Formula, Case, Functional, Remark, Result
"bare CoSi2(111), ending in a Si-Co-Si trilayer", "ordered monolayer of the thiol C6H6S (R-SH → RS* + ½ H2, R = phenyl)", r2SCAN+rVV10 on rev-vdW-DF2 geometries, this kind of calculation missed its lab check, "surface coverage giving the lowest energy per molecule, out of 3.28 and 4.1 3.28 molecules/nm²"
bare Ni(111), "ordered monolayer of the carboxylic acid C9H18O2 (R-COOH → RCOO* + ½ H2, R = octyl)", rev-vdW-DF2, this kind of calculation missed its lab check, "optimal packing density among 3.85, 4.81 and 5.5 (lowest energy per molecule) 4.81 molecules/nm²"
bare Rh(111) substrate, "ordered monolayer of the alkyne C12H5F17 (R-C≡CH → RCC* + ½ H2, R = 1H,1H,2H,2H-perfluorodecyl)", r2SCAN+rVV10 on rev-vdW-DF2 geometries, this kind of calculation missed its lab check, "optimal packing density among 2.3, 2.68 and 3.22 (lowest energy per molecule) 2.68 molecules/nm²"
uncovered (110) surface of TiO2 with the rutile structure, "ordered monolayer of the amine C6H7N (R-NH2 → RNH2*, R = phenyl)", BEEF-vdW on rev-vdW-DF2 geometries, "this kind of calculation missed its lab check; sensitive to the slab's thickness; at one density or more, not every molecule is bonded to the surface", "optimal packing density among 2.61, 3.49 and 5.23 (lowest energy per molecule) 2.61 molecules/nm²"
bare Al(111) substrate, "ordered monolayer of the carboxylic acid C19H38O2 (R-COOH → RCOO* + ½ H2, R = octadecyl)", BEEF-vdW on rev-vdW-DF2 geometries, this kind of calculation missed its lab check, "optimal packing density among 3.63, 4.15 and 4.84 (lowest energy per molecule) 3.63 molecules/nm²"
bare ZrN(100), "ordered monolayer of the phosphonic acid C6H7O3P (R-PO(OH)2 → RPO3H* + ½ H2, R = phenyl)", BEEF-vdW on rev-vdW-DF2 geometries, this kind of calculation missed its lab check, "optimal packing density among 3.18, 3.82 and 4.77 (lowest energy per molecule) 3.18 molecules/nm²"
bare Ag(111) substrate, "ordered monolayer of the sulfonic acid C6H6O3S (R-SO3H → RSO3* + ½ H2, R = phenyl)", r2SCAN+rVV10 on rev-vdW-DF2 geometries, this kind of calculation missed its lab check, "optimal packing density among 3.47, 3.97 and 4.63 (lowest energy per molecule) 4.63 molecules/nm²"
bare (100)-oriented MgO surface, "ordered monolayer of the amine C4H11N (R-NH2 → RNH2*, R = butyl)", rev-vdW-DF2, this kind of calculation missed its lab check, "optimal packing density among 3.25, 3.79 and 4.55 (lowest energy per molecule) 3.25 molecules/nm²"